According to r2SCAN, Y3PdPt2In3 [P-62m] has a lowest plasmon energy ħω_pl of 12.65 eV and a spectral extent of optical hyperbolicity of 0.00 eV. At the r2SCAN level, orthorhombic Sr-Ag-Au compound Sr₂AgAu [Amm2, No. 38] shows a lowest plasmon energy ħω_pl of 7.46 eV. According to r2SCAN, triclinic CaB₄O₆F₂ [P1̄, No. 2] (at 300 K) has a median phonon MFP for thermal transport of 3.5 nm and a thermal-conductivity-weighted median phonon lifetime of 1.6 ps. At the r2SCAN level, monoclinic Co-Rh-Ir compound Co₂Rh₄Ir₃ [C2/m, No. 12] shows an EFG Vzz (Co) of 1.80 ×10²¹ V/m², an EFG asymmetry (Co) of 0.98 and a Co quadrupolar coupling constant CQ (absolute value) of 18.3 MHz.